Crystal & Space group & Case & Method & Remark & Surface energy γ [J/m2] \\
\hline
scandium oxysulfide (Sc2O2S) & P-3m1, no. 164 & (01-11) facet & DFT-r2SCAN & - & 0.78 \\
(120)-oriented gadolinium aluminate perovskite surface & - & - & DFT-r2SCAN & - & 1.73 \\
Cu3GaTe4 & I-42m & (100) surface & r2SCAN+rVV10 & - & 0.59 \\
(21-31)-oriented Ga2Zn15Y2 surface & R-3m, no. 166 & - & DFT-r2SCAN & - & 1.14 \\
(0001)-oriented CrSi2-type Sn2Hf surface & - & - & DFT-r2SCAN & - & 1.30 \\
(103)-oriented Ga7PdPr2 surface & P-4m2, no. 115 & - & DFT-PBEsol & - & 0.99 \\
ScInS3 & R3c & (10-17) surface & r2SCAN+rVV10 & may be polar & 0.78 \\
(001)-oriented Ca2Si5N8 surface & Cc, no. 9 & - & r2SCAN+rVV10 & may be polar & 2.37 \\
ZnInAsTe & Pmm2 & (012) surface & DFT-r2SCAN & - & 0.54 \\
(10-11)-oriented Al2DyGe2 surface & P-3m1, no. 164 & - & DFT-r2SCAN & - & 0.79 \\
(10-13)-oriented ZrMgN2 surface & P3m1, no. 156 & - & DFT-r2SCAN & may be polar & 1.78 \\
(112)-oriented CdTlLiSe3 surface & Cm, no. 8 & - & r2SCAN+rVV10 & - & 0.49 \\
(041)-oriented AuCsP surface & Cmce, no. 64 & - & r2SCAN+rVV10 & - & 0.41 \\
(111)-oriented Cd5Ag5Sr2 surface & Cmmm, no. 65 & - & DFT-r2SCAN & - & 0.77 \\
(10-13)-oriented TaSc4N5 surface & P63/mmc, no. 194 & - & DFT-r2SCAN & - & 2.73 \\
(12-35)-oriented RuNb4 surface & R-3m, no. 166 & - & DFT-r2SCAN & - & 2.71 \\
Ca2Mg2As2O & C2/m & (001) surface & DFT-r2SCAN & - & 0.74 \\
(110)-oriented BeCaO2 surface & I-42d, no. 122 & - & DFT-r2SCAN & - & 0.64 \\
(001)-oriented CaSrSi surface & Pnma, no. 62 & - & r2SCAN+rVV10 & - & 0.80 \\
In2Te & P-3m1 & (0001) surface & r2SCAN+rVV10 & - & 0.46 \\
Ca3Ni4Si4 & I-43m & (411) surface, no spin & DFT-r2SCAN & - & 1.37 \\
Ti2InC & P63/mmc & (10-11) surface & DFT-r2SCAN & - & 2.03 \\
(100)-oriented Zr8ZnN4 surface & I4/m, no. 87 & - & DFT-r2SCAN & - & 1.77 \\
(110)-oriented Zr4CN surface & I41md, no. 109 & - & DFT-r2SCAN & - & 2.45 \\